First-principles data

SiGe [R-3m], +1.5% biaxial strain in the (0001) plane; Tersoff (force field); cell volume per atom 21.8 Å^3/atom
ScAlO3 [R3], R3 order with 50% unlike pairs; SevenNet-0 (machine-learned potential); transverse sound velocity vt of the polycrystalline aggregate 4.823 km s⁻¹; Debye temperature from elastic wave velocities 737.2 K; vs lab value: ScAlO3 (Pnma): transverse speed of sound 4.86 km/s (polycrystal, bulk density 4.15 g/cm3)